{"compound": "CoNiCu₂", "space_group": "P4mm", "method": "DFT (PBE)", "average volume per atom [Å3/atom]": 11}
{"compound": "SrLi₉Co₂", "space_group": "P6/mmm", "method": "MACE-MPA-0 (machine-learned potential)", "average volume per atom [Å3/atom]": 19}
{"compound": "Sn₅Si₃C₄", "space_group": "Pm", "method": "DFT (PBE)", "average volume per atom [Å3/atom]": 19}
{"compound": "CuZnH₃", "space_group": "Pm3̄m", "method": "PET-OMat-S (machine-learned potential)", "average volume per atom [Å3/atom]": 9}
{"compound": "normal spinel Mg₂SnO₄", "space_group": "Fd3̄m", "method": "vdW-DF-C09", "average volume per atom [Å3/atom]": 12}
{"compound": "SiGe", "space_group": "Imm2", "method": "DFT-LDA", "average volume per atom [Å3/atom]": 21}
{"compound": "SiGe7", "space_group": "Amm2", "method": "DFT (PBEsol)", "average volume per atom [Å3/atom]": 24}
{"compound": "CrTi6C4Al", "space_group": "P-6m2", "system": "-0.5% biaxial strain in the (0001) plane", "method": "DFT (r2SCAN)", "average volume per atom [Å3/atom]": 13}